Simulation summary

At the r2SCAN, from the optical spectrum level, Al₂Fe₅B (#140) shows a conduction-electron plasma energy of 2.99 eV.
At the r2SCAN, from the optical spectrum level, NbTi₃C₄ (#65) shows a conduction-electron plasma energy of 5.17 eV.
According to r2SCAN+rVV10, from the optical spectrum, Bi₂La₄O (#139) has a conduction-electron plasma energy of 2.76 eV.
At the r2SCAN, from the optical spectrum level, VTi₅C₃ (#12) shows a conduction-electron plasma energy of 2.63 eV.
At the r2SCAN, from the optical spectrum level, AlTc₂ (#139) shows a conduction-electron plasma energy of 4.95 eV.
At the r2SCAN+rVV10, from the optical spectrum level, KSrNb2O6 (P4/mmm) shows a conduction-electron plasma energy of 3.84 eV.
At the r2SCAN, from the optical spectrum level, Ni7ZnAs2 (I4/mmm) shows a conduction-electron plasma energy of 4.05 eV.
According to r2SCAN, from the optical spectrum, SmZnSn (P63/mmc) has a conduction-electron plasma energy of 2.22 eV.
According to r2SCAN, from the optical spectrum, Ba3O (P63/mcm) has a conduction-electron plasma energy of 2.17 eV.
At the r2SCAN+rVV10, from the optical spectrum level, Y₅TeSe₄ (#12) (wavelength: 633, thickness: 10) shows a conduction-electron plasma energy of 4.46 eV.
According to r2SCAN, from the optical spectrum, orthorhombic chromium monoboride has a conduction-electron plasma energy of 3.57 eV.
According to r2SCAN, from the optical spectrum, AlSc₃ (#194) has a conduction-electron plasma energy of 2.77 eV.
At the r2SCAN, from the optical spectrum level, MnHoGe (#62) shows a conduction-electron plasma energy of 1.22 eV.
At the r2SCAN, from the optical spectrum level, Nb₂Ta₂Ti (#166) shows a conduction-electron plasma energy of 5.59 eV.
According to r2SCAN, from the optical spectrum, AlTi₃C₄ (#221) has a conduction-electron plasma energy of 4.69 eV.
At the r2SCAN, from the optical spectrum level, Zn₃PtSr₃ (#12) shows a conduction-electron plasma energy of 3.04 eV.
According to r2SCAN, from the optical spectrum, PtTi3N2 (P63/mmc) has a conduction-electron plasma energy of 3.90 eV.
According to r2SCAN, from the optical spectrum, Tm4NiAl (F-43m) (wavelength: 365, thickness: 10) has a conduction-electron plasma energy of 1.79 eV.
At the r2SCAN, from the optical spectrum level, ZnCo₂Y₂ (#71) shows a conduction-electron plasma energy of 3.75 eV.
According to r2SCAN, from the optical spectrum, SnTi₃N (#63) has a conduction-electron plasma energy of 2.91 eV.
At the PBEsol, from the optical spectrum level, BiPd₄Mg₃ (#166) (wavelength: 633, thickness: 10) shows a conduction-electron plasma energy of 4.90 eV.
According to PBEsol, from the optical spectrum, BiNbTi₂ (#131) (wavelength: 633, thickness: 10) has a conduction-electron plasma energy of 3.53 eV.
At the r2SCAN, from the optical spectrum level, PtFe₄ (#87) shows a conduction-electron plasma energy of 5.87 eV.
According to r2SCAN+rVV10, from the optical spectrum, Nd4SbTe3 (Cmmm) has a conduction-electron plasma energy of 4.45 eV.
At the r2SCAN, from the optical spectrum level, Y₂AsO (#59) shows a conduction-electron plasma energy of 2.23 eV.
At the r2SCAN, from the optical spectrum level, La4ZnTe3 (R-3m) shows a conduction-electron plasma energy of 2.34 eV.
According to r2SCAN+rVV10, from the optical spectrum, In₃S₄ (#215) has a conduction-electron plasma energy of 3.02 eV.
According to r2SCAN, from the optical spectrum, SnAl₃Ca₂ (#8) has a conduction-electron plasma energy of 3.78 eV.
At the r2SCAN, from the optical spectrum level, In₃Mg₄ (#71) shows a conduction-electron plasma energy of 8.23 eV.
At the r2SCAN, from the optical spectrum level, Ge₂Te₃ (#162) shows a conduction-electron plasma energy of 2.96 eV.
At the PBEsol, from the optical spectrum level, Ga₂Co₃Ta (#164) (wavelength: 555, thickness: 200) shows a conduction-electron plasma energy of 2.06 eV.
According to PBEsol, from the optical spectrum, InVNbC (#164) (wavelength: 633, thickness: 10) has a conduction-electron plasma energy of 3.37 eV.